crystal & symmetry & theory & magnetization [T] \\
\hline
tetragonal Li$_{2}$EuSiO$_{4}$ & I-42m & DFT-r2SCAN & 0.92 \\